Computed values

Within PET-MAD-S 1.6 (machine-learned potential), Pd3Si4 [No. 166] is found to have an elastic constant C44 of 62.89 GPa, a Poisson's ratio (Hill average) of 0.346, a longitudinal speed of sound in a polycrystal of 5.678 km/s, a transverse speed of sound in a polycrystal of 2.754 km/s and an elastic Debye temperature of 367.7 K.

RuCo3Ni [No. 160] was studied in PET-OMat-S (machine-learned potential), where its elastic constant C44 equals 92.09 GPa, its Poisson's ratio (Hill average) equals 0.276, its longitudinal speed of sound in a polycrystal equals 5.920 km/s, its transverse speed of sound in a polycrystal equals 3.291 km/s and its elastic Debye temperature equals 481.7 K.